Calculated properties

Task: estimate the LAK on r2SCAN geometries result for an In atom (bonded to 6 O; 3.67 Å from the defect) (the lower in coupling of 2 such) at an O vacancy with one H 2.7 Å away (charge -1; as H on metal; the missing O was bonded to 2 In and 1 Ga; the metals nearest to the vacant site are In at 1.5 Å, Ga at 1.7 Å, In at 2.9 Å, Zn at 3.2 Å and In at 3.3 Å) in amorphous In-Ga-Zn oxide (In:Ga:Zn = 3:1:1) (remark: such values missed their lab check, which had only other elements; a learned potential made the glass; metals trap two of the electrons, and in HSE06 such forms are almost never as stable as charge +1; includes a lasting rearrangement of the glass).
Answer: indium-115 quadrupolar coupling C_Q 155 MHz

Q: What does r²SCAN give for an O atom (bonded to 2 In and 1 Ga; 3.18 Å from the defect) at interstitial H (charge +1; as a hydroxyl; nearest metals Ga at 2.3 Å, In at 2.4 Å, Ga at 2.6 Å, In at 3.0 Å and In at 3.4 Å) in amorphous In-Ga-O with In:Ga = 2:1 (remark: such values missed their lab check; a learned potential made the glass)?
A: The electric quadrupole coupling constant C_Q of the O-17 nucleus is 4.01 MHz and the quadrupolar asymmetry is 0.75.

Q: What does r²SCAN give for Fe_i in CDO (SiCOH), CH3/Si = 2/3 (charge +2, mean over cells' lowest sites) (remark: this method missed its lab check; the glass is a bond-switching model)?
A: The minimum interatomic distance to Fe is 2.04 angstrom.

Task: estimate the RPBE ΔSCF on r2SCAN+rVV10 geometries result for a surface Ni atom (bonded to H and 5 Si, and to Si of the adsorbate; 0.1 Å above the adsorbate-free surface's top heavy atom) beside intact adsorbed SiH2(NHtBu)2 on clean NiSi(010) surface (indexed in Pnma with b as the shortest axis) (coverage 0.44 per nm²) (remark: its lab check passed, but had no case like this; the thin slab distorts; the surface is metastable, as it has a lower form).
Answer: Ni 2p3/2 CLS relative to the substrate component -0.25 eV

Q: What does a collision-limit estimate on PBE0-D3(BJ) give for the gas-phase reaction AlMeCl2(NHMe2) → AlMeCl2 + HNMe2 (remark: not checked against measurements)?
A: The log10 of an upper bound on the high-pressure rate constant in s⁻¹ at 200 °C is 2.1, the log10 of an upper bound on the high-pressure rate constant in s⁻¹ at 300 °C is 5.0 and the log10 of an upper bound on the high-pressure rate constant in s⁻¹ at 400 °C is 7.1.

Task: estimate the LC-ωPBE-D3(BJ)/SMD//B3LYP-D4 result for Si-Si oxidation in the Si(OH)₃-Si(SiH₃)₃ silicon cluster model by H₂O₂(aq) (3 further explicit waters, etchant at 1 mol/L, multistep oxidation) (remark: this method missed its lab check).
Answer: overall free-energy barrier ΔG‡ (25 °C, largest climb from the reactants or any earlier minimum) 114.2 kJ/mol and log10 of the pseudo-first-order Eyring rate constant per bond in s⁻¹ at 25 °C and 1 mol/L etchant -7.2

Task: estimate the PBEsol on HSE06 geometries result for the Ge-Zn pair (Ge_{Ga}–Zn_{Ga}) in monoclinic Ga₂O₃ (charge +1, spin 1/2, on the Ga site with 4 O at a mean 1.84 Å and the Ga site with 4 O at a mean 1.84 Å, about C1 symmetry, nucleus: Ga with 4 O at 1.82 to 1.87 Å, 3.23 Å from the atom with the most spin) (remark: the isotropic part lacks core polarization).
Answer: isotropic hf interaction constant a of ⁶⁹Ga -27.0 MHz and b(⁶⁹Ga) (axial hf term, A∥ = a + 2b) 0.75 MHz

Q: What does r²SCAN give for an In atom (bonded to 5 O; 3.29 Å from the defect) at an O vacancy holding two H (charge 0; as two H on metals; the missing O was bonded to 2 In, 1 Ga and 1 Zn; nearest metals Zn at 2.1 Å, In at 2.2 Å, Ga at 2.3 Å, In at 2.4 Å and In at 3.3 Å) in non-crystalline In–Ga–Zn oxide with [In]:[Ga]:[Zn] = 1:2:1 (remark: not checked against measurements; a learned potential made the glass; with the core hole its sign may differ)?
A: The initial-state indium 1s core-electron binding energy minus its mean value in the film without defects is 0.20 eV and the initial-state ΔBE(In 1s) vs. the same atom without the defect is 0.06 eV.